When orthorhombic LaAlO3 in Imma, no. 74 is calculated with HSE06+BSE, the refractive index at 589 nm including excitonic effects is 2.145. Experimentally, LaAlO3 (R-3c) has a refractive index of 2 (single crystal, at 611 nm).
When cubic Si3N4 is calculated with G0W0+BSE, the refractive index at 589 nm including excitonic effects is 2.228. When Si3N4 (amorphous) is measured, the refractive index is 2.05.
When tetragonal ordered Hf0.25Zr0.75O2 in P422, no. 89 is calculated with HSE06+BSE, the refractive index at 589 nm including excitonic effects is 2.350.
We ran HSE06+BSE on Sr2Sc4SO7 in C2/m and found that its refractive index at 589 nm including excitonic effects is 2.224.
We ran HSE06+BSE on monoclinic SrAl2O4 in C2, no. 5 and found that its refractive index at 589 nm including excitonic effects is 1.766. In experiments on SrAl2O4 (P21), the refractive index is 1.649 (at 589 nm, least principal value).
We ran HSE06+BSE on monoclinic Y2AlGaO6 in P2_1/c, no. 14 and found that its refractive index at 589 nm including excitonic effects is 2.060.
When HfSn3O8 in P2 is calculated with HSE06+BSE, the refractive index at 589 nm including excitonic effects is 2.094.
We ran HSE06+BSE on orthorhombic ZnAl2O4 in Cmcm, no. 63 and found that its refractive index at 589 nm including excitonic effects is 1.911. Experimentally, ZnAl2O4 (spinel, Fd-3m) has a refractive index of 1.805 (at 589 nm, artificial).